First-principles data

diamond(100)(2×1) with each dimer atom capped by one H, etch step (*C)2CH2 + H(g) → (*C)CH3 + *C• (H• breaking the C-C back bond; once the site has reacted with 1 H2), surface area of 1.01 nm² per cell / r²SCAN+rVV10 / TS Bader partial charge on the reacting H atom: -0.07 e
TiN(111), with a full layer of O in the places of the next N, and H on one O in three, reaction O-H* + WF6 → O-WF5* + HF (first ligand exchange), 0.93 nm² cell / r²SCAN+rVV10 / QTAIM (Bader) charge of the reacting H atom at the transition state: 0.73 e / QTAIM (Bader) charge of the reacting W atom at the transition state: 3.13 e / QTAIM (Bader) charge of the reacting F atom at the transition state: -0.75 e